Task: estimate the DFT (r2SCAN) result for CoAu2AlO4 in R-3m.
Answer: calculated band gap 0.84 eV

Task: estimate the hybrid DFT (HSE06) result for MgGe2O5 in Pmma.
Answer: calculated band gap 4.74 eV

Q: What does hybrid DFT (HSE06) give for hexagonal Sr₃Mg₆Si₅ in P6₃/m, #176?
A: The calculated band gap is 0.43 eV.

Q: What does hybrid DFT (HSE06) give for trigonal Pr₂HfAs₂F₄ in P-3m1, #164 (remark: 4f levels left out)?
A: The calculated band gap is 0.57 eV.

Q: What does HSEsol give for orthorhombic LiAl₃SnSb₂ in Imm2, #44?
A: The calculated band gap is 1.12 eV.

Task: estimate the G0W0 with spin-orbit coupling result for trigonal BaRe₂O₈ in P-3, #147.
Answer: calculated band gap 7.70 eV

Task: estimate the hybrid DFT (HSE06) result for SiC2N2O6F6 in P-3m1.
Answer: calculated band gap 4.71 eV

Task: estimate the hybrid DFT (HSE06) result for tetragonal CaMnF₄ in I4₁/a, #88.
Answer: calculated band gap 6.02 eV

Q: What does hybrid DFT (HSE06) give for tetragonal In₄Ta₄O₃(CN₂)F₁₆ in I4mm, #107 (spin-unpolarized)?
A: The calculated band gap is 4.11 eV.

Q: What does DD-r²SCANH with spin-orbit coupling give for orthorhombic CuAlTeSe in I2₁2₁2₁, #24?
A: The calculated band gap is 1.91 eV.

Q: What does r²SCAN+U give for rhombohedral BaNi₄O₈ in R-3m, #166?
A: The calculated band gap is 0.47 eV.

Task: estimate the DFT (r2SCAN) result for rhombohedral Tb₄Ti₃O₁₂ in R-3, #148 (remark: 4f levels left out).
Answer: calculated band gap 3.27 eV

Q: What does r²SCAN+rVV10 give for rhombohedral TiSeS in R3m, #160 (spin-unpolarized)?
A: The calculated band gap is 0.15 eV.

Task: estimate the DFT (r2SCAN) result for tetragonal La₂YSi₆N₁₁ in P4bm, #100.
Answer: calculated band gap 3.48 eV

Q: What does hybrid DFT (HSE06) give for rhombohedral ordered Ga₀.₅Al₀.₅F₃ in R-3, #148?
A: The calculated band gap is 8.93 eV.

Q: What does hybrid DFT (HSE06) give for triclinic MgAl₃NOF₁₂ in P1, #1?
A: The calculated band gap is 4.00 eV.